Simulation summary

hafnium mononitride (#225), random substitution of nitrogen by fluorine, 12.0 per 100 lattice sites, or 24% of the N sites
functional: DFT (PBEsol)
remark: the lattice partly rebuilt itself on relaxing; a cell changed shape, which a film might not allow
mass density: 13.3 g/cc
volume change relative to the perfect crystal with the same number of lattice sites (uncertainty at least 0.5 percentage points): 7.2 %

bare Ir(111), ordered monolayer of the amine C12H27N (R-NH2 → RNH2*, R = dodecyl), 4.49 molecules per nm², 2 per cell
functional: r²SCAN+rVV10 on rev-vdW-DF2 geometries
remark: not checked against measurements; a thicker slab probably binds a little more strongly
ΔE_rxn per molecule (vs uncoated surface + gas, negative if favourable): -2.14 eV

WCl₅ on an unpassivated Si₀.₅Ge₀.₅(100) film surface, buckled dimers, primitive (2×2) reconstruction, coverage 0.82 per nm², intact
functional: r²SCAN+rVV10
remark: distant slab atoms move, so it may depend on the cell's size; one random arrangement of the alloy; at best metastable, as a reacted form is lower in r2SCAN+rVV10
shortest adsorbate–surface W–Si distance: 2.65 Å
shortest adsorbate–surface W–Ge distance: 2.52 Å
shortest adsorbate–surface Cl–Ge distance: 2.28 Å
shortest adsorbate–surface Cl–Si distance: 2.20 Å
largest adsorption-induced change in W-Cl bond length: 0.396 Å

bare Pt(111), reaction C5H5* + H* → CpH (ligand's removal by adsorbed hydrogen; following CpH → C5H5* + H*), 1.07 nm² cell
functional: transition-state theory on rev-vdW-DF2//r²SCAN+rVV10
remark: not checked against measurements; its electronic state is in doubt; the products lie above the transition state
log k (base 10, s⁻¹), 100 °C: 2.3
log k (base 10, s⁻¹), 200 °C: 4.6
log k (base 10, s⁻¹), 300 °C: 6.1
log k (base 10, s⁻¹), 400 °C: 7.1